Calculated properties

PdRb2Cl2FBr (#38) / r2SCAN (remark: doubtful: the cell and its end members may not have kept one structure) / formation energy referenced to the Amm2 phases of Rb2PdF3Br and Rb2PdCl3Br 12.02 meV atom⁻¹